{"compound": "BCo2PSr", "space_group": "I4mm", "method": "r2SCAN+rVV10", "crystallographic density Dx [g/cm³]": 5.60, "cohesive energy of the solid [eV per atom]": 4.93, "DOS(EF) [per eV per atom]": 0.315}
{"compound": "Ca2GaGeN", "space_group": "P21/m", "method": "r2SCAN, of the electrons alone, at long wavelengths", "index of refraction": 3.380, "n_max − n_min": 0.900}
{"compound": "K3Cu3As2", "space_group": "R-3m", "system": "temperature: 600, bands: hse06, doping: 20", "method": "Boltzmann transport at a constant relaxation time (r2SCAN's bands fitted to HSE06's, with spin-orbit coupling)", "S (n-type, 10²⁰ cm⁻³, 600 K, constant τ) [μV/K]": -229, "conductivity effective mass at an electron concentration of 10²⁰ cm⁻³ and 600 K [mₑ]": 0.44, "Fermi surface complexity factor at 600 K for an electron concentration of 10²⁰ cm⁻³": 5.2, "power factor S²σ at optimal electron doping at 600 K for a relaxation time of 10 fs [μW/(cm K²)]": 41.6, "maximum n-type power factor along the best axis at 600 K (τ = 10 fs) [μW/(cm K²)]": 51.9, "best-to-worst-axis S²σ ratio at 600 K, at the electron concentration that maximises the best-axis S²σ": 2.5}
{"compound": "KV3Sb5 (potassium vanadium antimonide)", "space_group": "P6/mmm", "method": "r2SCAN+rVV10", "largest local moment [μB]": 1.18, "magnitude of the spin polarization at the Fermi level [%]": 32}
{"compound": "EuWB4 (europium tungsten boride)", "space_group": "Cmmm", "method": "LDA", "absorption length at 30.4 nm (TDDFT) [nm]": 19.0, "absorption length at 58.4 nm (TDDFT) [nm]": 9.7, "TD-DFT reflectivity R at λ = 30.4 nm [%]": 1.3, "TD-DFT reflectivity R at λ = 58.4 nm [%]": 14.2}
{"compound": "LaCoBe2", "space_group": "Cmmm", "method": "r2SCAN+rVV10", "net magnetic moment μ [μ_B/atom]": 0.00}
{"compound": "Be2ZrF8 (beryllium zirconium fluoride)", "space_group": "P-42m", "method": "r²SCAN", "computed minimum direct band gap [eV]": 6.64}
{"compound": "BrClHgK", "space_group": "I4/mmm", "method": "r2SCAN+rVV10", "net magnetic moment μ [μ_B/atom]": 0.00}